[DFT-HSE06] Te [P3121]: length of lattice vector a = 4.670 Å, c = 5.802 Å, theoretical density = 5.800 g/cm3, avg. NN distance r_NN = 2.794 Å, distance from tellurium to the closest atom in its first coordination shell = 2.794 Å, longest Te–X distance (X = first-shell neighbor) = 2.794 Å [measured: a = 4.457, c = 5.927 Å (hexagonal), density 6.25 g/cm³ (hexagonal chains, 298 K)]